CaYCuS3 (Cmcm) by HSE06 => computed least direct gap 2.46 eV, computed band gap with spin-orbit coupling 2.18 eV
CoNiB (Fdd2) by r2SCAN => volume 9 Å³ per atom